DFT results

Within TASK, a Si vacancy near the interface of SiO2 on Si(001) under 1.5% biaxial tension (2.1 Å into the Si from interface 1, at a site bonded to 4 Si) (remark: one site in one model; the defect moves or rebonds away from this site; includes a wider rearrangement of the stack; a lower state of another sort isn't counted; the same calculation in HSE06 missed its lab check) is found to have an ε(0/-1) − E_VBM, Si of 0.50 eV.